## WF6/4H-SiC(11-20) (bare), coverage 0.93 per nm², intact
r2SCAN+rVV10 results
remark: partly dissociated, with a bond stretched by over 18%; the gap nearly closes, so it's sensitive to the cell and method; at best metastable, as a reacted form is lower in r2SCAN+rVV10
net Bader charge of the adsorbate: -0.85 e
adsorbate-induced shift of the vacuum level: 0.24 eV

## cubic diamond (C), silicon–vacancy defect pair (Si_C–v_C), net spin 2 μB at charge 0 and 1 μB at charge -1
hybrid DFT (HSE06) results
transition level ε(0/-) measured from the VBM: 1.43 eV
transition level ε(0/-) measured down from the CBM: 3.86 eV